Relaxed structures from a DFT study of the reaction SiH2CH3* + H* → SiH2* + CH4(g) (elimination from an adsorbed fragment; the group's CH3 leaves with the other site's H) at two bonded surface atoms (Ge-SiH2CH3 and Ge-H) on otherwise H-covered Ge(110)

They can include metastable forms and reference structures, such as a clean host or a free molecule. Learned potentials proposed many of the starting structures, and made any amorphous part.

A slab (Ge60H24Si), relaxed in r2SCAN+rVV10 with the first 24 atoms held:
85
Lattice="12.0007 0 0 0 11.3144 0 0 0 27.5" pbc="T T F"
H 0 0.889 6
H 4 0.889 6
H 8.001 0.889 6
H 2 3.354 6
H 6 3.354 6
H 10.001 3.354 6
H 0 6.546 6
H 4 6.546 6
H 8.001 6.546 6
H 2 9.011 6
H 6 9.011 6
H 10.001 9.011 6
Ge 0 0 7.257
Ge 4 0 7.257
Ge 8.001 0 7.257
Ge 2 4.243 7.257
Ge 6 4.243 7.257
Ge 10.001 4.243 7.257
Ge 0 5.657 7.257
Ge 4 5.657 7.257
Ge 8.001 5.657 7.257
Ge 2 9.9 7.257
Ge 6 9.9 7.257
Ge 10.001 9.9 7.257
Ge 0.005 1.417 9.235
Ge 3.995 1.425 9.228
Ge 8.004 1.423 9.232
Ge 1.995 2.834 9.247
Ge 6.001 2.827 9.237
Ge 10.007 2.83 9.239
Ge 0 7.061 9.245
Ge 3.997 7.069 9.235
Ge 8.008 7.074 9.236
Ge 1.997 8.482 9.234
Ge 6 8.473 9.224
Ge 10.009 8.49 9.242
Ge 0.014 0.032 11.244
Ge 3.982 0.023 11.23
Ge 8.015 0.003 11.228
Ge 6 4.24 11.228
Ge 9.999 4.23 11.237
Ge 3.985 5.642 11.216
Ge 0.008 5.651 11.245
Ge 8.005 5.651 11.22
Ge 1.995 9.904 11.221
Ge 5.993 9.94 11.183
Ge 10.023 9.911 11.235
Ge 1.999 4.216 11.268
Ge 5.989 8.425 13.123
Ge 7.987 1.415 13.222
Ge 0.046 1.475 13.228
Ge 3.959 1.478 13.198
Ge 5.994 2.835 13.236
Ge 3.977 7.037 13.215
Ge 8.027 7.066 13.207
Ge 1.995 8.473 13.199
Ge 10.028 8.47 13.209
Ge 10.012 2.833 13.253
Ge 0.015 7.03 13.259
Ge 2.002 2.976 13.395
Ge 5.937 10.007 14.936
Ge 3.927 0.012 15.175
Ge 11.978 0.021 15.177
Ge 5.992 4.303 15.178
Ge 10.057 4.296 15.202
Ge 0.132 5.594 15.238
Ge 8.026 5.638 15.179
Ge 3.949 5.658 15.241
Ge 1.948 9.916 15.162
Ge 10.02 9.89 15.186
Ge 8.006 11.254 15.219
Ge 2.043 4.058 15.674
H 5.379 8.384 16.246
H 6.008 3.404 16.433
H 9.984 3.38 16.443
H 8.02 6.57 16.409
H 11.947 6.575 16.422
H 1.958 9.056 16.436
H 7.91 0.814 16.482
H 4.046 0.856 16.455
H 11.99 0.869 16.463
H 10.035 9.021 16.457
Si 4.63 7.21 16.933
H 3.558 7.861 17.728
H 5.634 6.638 17.868
